Computed values

* GeS4Zn2(101) surface [No. 121]: r2SCAN surface energy 0.38 J/m^2
* CaNiSn3(213) surface [No. 107], treated as non-magnetic: r2SCAN surface energy 0.68 J/m^2
* BiSb3Te6(0001) surface [No. 166]: r2SCAN+rVV10 surface energy 0.16 J/m^2
* GeHgK2Te4(312) surface [No. 121]: r2SCAN surface energy 0.27 J/m^2
* Al4Co2Mn(111) surface [No. 123]: r2SCAN surface energy 1.99 J/m^2
* MgCdTe2 [P-4m2], (102) surface: r2SCAN+rVV10 surface energy 0.57 J/m^2
* PaV3O6 [R3], (0001) surface: r2SCAN (remark: may be polar) surface energy 1.45 J/m^2
* MgZn2-type TiZn2(11-22) surface: r2SCAN surface energy 1.74 J/m^2
* PtY3(110) surface [No. 62]: r2SCAN surface energy 1.17 J/m^2
* O2PbZr2(001) surface [No. 139]: r2SCAN surface energy 1.18 J/m^2
* LiO3Sb(11-20) surface [No. 161]: r2SCAN surface energy 1.65 J/m^2
* CsCl-type AlY(100) surface: r2SCAN surface energy 1.44 J/m^2
* As3Pt4Sr2(001) surface [No. 119]: r2SCAN surface energy 0.95 J/m^2
* low-cristobalite GaO4P(110) surface: r2SCAN surface energy 1.00 J/m^2
* Ag2ZnSiSe3S [Cm], (010) surface: r2SCAN surface energy 0.40 J/m^2
* Y4ZrSi3 [P-31m], (2-1-12) surface: r2SCAN surface energy 1.32 J/m^2